First-principles data

- grain boundary diffusion of C along the Σ7 (321)[-111] symmetric tilt boundary in fcc Au: DFT (PBEsol) (remark: the same calculation in r2SCAN missed its lab check) solute segregation energy from the preferred site in bulk gold (negative for binding) -0.95 eV